Computed values

underdense amorphous InGaZnO$_4$ of density 4.75 g/cm³, O atom (bonded to 1 In and 2 Ga at 1.86 to 2.28 Å), defect-free quenched configuration #2
functional: LAK on r2SCAN geometries
remark: such values missed their lab check; a learned potential made the glass
¹⁷O quadrupolar coupling constant C_Q: 5.88 MHz